Compound; Symmetry; Theory; Result
La3PbC; Pm-3m; DFT (r2SCAN); "shear modulus G 42.6 GPa; E 105 GPa; lateral contraction ratio ν 0.23; D_calc 7.34 g/cm3; hydrostatic bulk modulus 63.7 GPa; A^U 0.12"
CoNi₂Na₂O₆; C2/m; r²SCAN+U; average electron effective mass 4.80 m0